TbTaO4 (space group C2/c), Mg on Tb's site by r2SCAN with HSE06 band edges (remark: further charges may be stable) => zero-phonon line energy E_ZPL for capture of an electron by the defect with charge 0 4.81 eV, dFC (electron capture, initial charge state 0) 1.32 eV, mean phonon energy Eph for capture of an electron by the 0 charge state 44 meV, Huang–Rhys factor (lower bound) for electron capture in the 0 charge state 29.8, classical barrier for electron capture by multiphonon emission at a center of charge 0 2.30 eV, vertical emission energy for radiative electron capture by the 0 state 3.49 eV
cubic double perovskite Ba2ScTaO6, Ta on the Sc site (TaSc) by r2SCAN with HSE06 band edges => ZPL position for hole capture by a center of charge +1 4.44 eV
cubic AlSb (space group F-43m), Al self-interstitial (Al_i) by r2SCAN+rVV10 with HSE06 band edges => ZPL position for hole capture by a center of charge 0 1.60 eV, Franck-Condon shift dFC for capture of a hole by a center of charge 0 0.09 eV, free-to-bound emission peak (radiative hole capture, initial q = 0) 1.51 eV, emission FWHM at 300 K for hole capture in charge state 0 0.16 eV
tetragonal Mg2CdZnO4 (space group I-42m), Li substitutional on Cd (LiCd) by r2SCAN with HSE06 band edges (remark: further charges may be stable) => zero-phonon line energy E_ZPL for capture of an electron by the defect with charge 0 1.81 eV, dFC (electron capture, initial charge state 0) 0.85 eV, mean phonon energy Eph for capture of an electron by the 0 charge state 52 meV, Huang–Rhys factor (lower bound) for electron capture in the 0 charge state 16.2, classical barrier for electron capture by multiphonon emission at a center of charge 0 0.27 eV, vertical emission energy for radiative electron capture by the 0 state 0.96 eV